{"compound": "BaLaAgS3", "space_group": "P2_1/m", "method": "DFT-r2SCAN", "unit-cell edge length a [Å]": 7.407, "lattice constant b [Å]": 4.310, "c-axis lattice parameter [Å]": 9.659}
{"compound": "RuNi3Cu2(11-20) slab", "space_group": "P3m1", "system": "6.3 Å film", "method": "DFT-r2SCAN", "remark": "doubtful", "E_surf [J/m^2]": 2.23}
{"compound": "Sc6PtSe2(10-10) slab", "space_group": "P-62m", "system": "19.4 Å film", "method": "HSE12s", "electron work function [eV]": 3.31}
{"compound": "Ta2Ir2AlSb(1 1 0) slab", "space_group": "I-42d", "system": "8.6 Å film", "method": "DFT-r2SCAN", "average nearest-neighbor distance ⟨dNN⟩ [Å]": 2.553, "slab thickness between the outermost nuclei [Å]": 7.049, "separation of the closest pair of atoms [Å]": 2.488}
{"compound": "TaTe2Br2(0 1 0) slab", "space_group": "C2/m", "system": "12.5 Å film", "method": "DFT-PBEsol", "E_surf [J/m^2]": 0.07}
{"compound": "Hf2ZrS4Se2", "space_group": "P3m1", "system": "Sb replacing Se (Sb_Se) (next to 3 Hf), 1 in 8", "method": "rVV10", "substitution energy [eV]": 2.39}
{"compound": "Hf3Zr2Nb2N7", "space_group": "R3m", "method": "DFT-r2SCAN", "unit-cell edge length a [Å]": 3.190, "c-axis lattice parameter [Å]": 54.77}
{"compound": "MgScGa", "space_group": "P-62m", "method": "DFT (LDA)", "average DOS within approximately ±0.2 eV of the Fermi level [states/eV per atom]": 0.255}